DFT results

formula; system; functional; remark; binding energy with respect to atomic S (positive = exothermic binding), q = 0 → 0 [eV]; binding energy with respect to atomic S (positive = exothermic binding), q = -1 → -1 [eV]; energy gain on capture of a neutral S atom from vacuum (Fermi level at the centre of the 4H-SiC gap, positive if exothermic) [eV]; S binding energy E_b (free-atom reference, positive if bound, E_F at the 4H-SiC CBM) [eV]
Si dangling bond (backed by three C) with added S near the interface of nitrided SiO2 on the polar faces of 4H-SiC; 0.7 Å into the 4H-SiC from interface 1, the Si face, (0001), of 4H-SiC against nitrided SiO2; HISS; "one site in one model; the site was built around H, so may be tight; a lower structure may be missing; its depth differs with its charge; not checked against measurements"; 3.21; 4.50; 3.21; 4.50